| Formula | Space group | Case | Theory | Result |
|---|---|---|---|---|
| Mo4SiGe | Pmc2_1 | - | r2SCAN | density of electronic states g(E) within roughly 0.4 eV on either side of the Fermi level 0.752 states/eV per atom; G_VRH 58.92 GPa; modulus of elasticity (Hill average) 162.1 GPa; Poisson's ratio from the Hill-averaged bulk and shear moduli 0.375; polycrystalline longitudinal sound velocity 5.738 km/s; polycrystalline shear wave velocity 2.563 km/s |
| Ga6PSb5 | Pmmm | - | SCAN+rVV10 | density of electronic states g(E) within roughly 0.4 eV on either side of the Fermi level 0.457 states/eV per atom |
| Mo6W2Nb3Ta | Immm | pressure: 12 GPa | LAK | density of electronic states g(E) within roughly 0.4 eV on either side of the Fermi level 0.453 states/eV per atom |
| Ge5Si7C4 | Pm | at 20 GPa | revTPSS | density of electronic states g(E) within roughly 0.4 eV on either side of the Fermi level 0.119 states/eV per atom |
| InCa2 | Pnma | under biaxial strain of +2% in the (001) plane, other dimensions fixed | r2SCAN | density of electronic states g(E) within roughly 0.4 eV on either side of the Fermi level 0.736 states/eV per atom; strain energy 5.051 meV per atom; half-trace of the in-plane stress tensor (compression negative) 1.308 GPa |
| GaIn2As3 | C2/m | pressure: 1 GPa | r²SCAN-L | density of electronic states g(E) within roughly 0.4 eV on either side of the Fermi level 0.306 states/eV per atom |
| Co5IrSc6 | Cmmm | under uniaxial strain of +4.5% in the [001] direction, other dimensions fixed | HSE12s | density of electronic states g(E) within roughly 0.4 eV on either side of the Fermi level 0.430 states/eV per atom; spin polarization around the Fermi energy -14.28 %; max. atomic spin moment m_s 1.638 Bohr magnetons |
| IrRu2Ti3 | I4/mmm | +2.4% biaxial strain parallel to (001) | r2SCAN | density of electronic states g(E) within roughly 0.4 eV on either side of the Fermi level 0.860 states/eV per atom; strain energy 18.93 meV per atom; half-trace of the in-plane stress tensor (compression negative) 8.999 GPa |